TiMoCu4Ag2 (space group P-4m2) / r2SCAN+rVV10 (remark: doubtful: it includes the strain energy of another functional's geometry) / ΔH_f 0.42 eV atom⁻¹
GeSiC2 (space group R3m) / DFT-HSE06 (remark: doubtful: it includes the strain energy of another functional's geometry) / ΔH_f 0.68 eV atom⁻¹
Ta4Te5S3 (space group Cm) / DFT-HSE06 (remark: doubtful: it includes the strain energy of another functional's geometry) / ΔH_f -0.72 eV atom⁻¹
In4NP2Sb (space group Pmm2) / DFT-PBEsol / ΔH_f 0.03 eV atom⁻¹